Computed values

* adsorbed CoH(PF2) on Al/Co-terminated CoAl(110): rev-vdW-DF2 (remark: some starts fell apart, so it may be short-lived) longest F–P bond in the adsorbed species 1.65 Å, intra-adsorbate Co–H bond length 1.69 Å